Computed values

* triclinic C8H16CuN8Pt (space group P-1, No. 2): r2SCAN+rVV10 spin splitting between the valence band edges 0.43 eV, energy separation between the spin-up and spin-down conduction band minima 0.75 eV
* orthorhombic V2O3F (space group Amm2, No. 38): r2SCAN+U spin splitting between the valence band edges 1.86 eV, energy separation between the spin-up and spin-down conduction band minima 1.14 eV
* tetragonal CrPaF6 (space group I4/mmm, No. 139): r2SCAN+U spin splitting between the valence band edges 5.68 eV, energy separation between the spin-up and spin-down conduction band minima 0.69 eV
* monoclinic Am(HF)(BF4)2F (space group P21/m, No. 11): DFT (r2SCAN) spin splitting between the valence band edges 3.25 eV, energy separation between the spin-up and spin-down conduction band minima 2.58 eV
* trigonal CuCoCrF6 (space group P-31c, No. 163): r2SCAN+U spin splitting between the valence band edges 0.14 eV, energy separation between the spin-up and spin-down conduction band minima 0.18 eV
* monoclinic K5Ti2S6 (space group C2/c, No. 15): r2SCAN+rVV10 spin splitting between the valence band edges 1.40 eV, energy separation between the spin-up and spin-down conduction band minima 0.20 eV
* Na3NpCl6 (space group R-3): r2SCAN+U spin splitting between the valence band edges 2.30 eV, energy separation between the spin-up and spin-down conduction band minima 0.80 eV
* Rb2MnSc2S6 (space group C2/m): DFT (r2SCAN) spin splitting between the valence band edges 0.07 eV, energy separation between the spin-up and spin-down conduction band minima 0.59 eV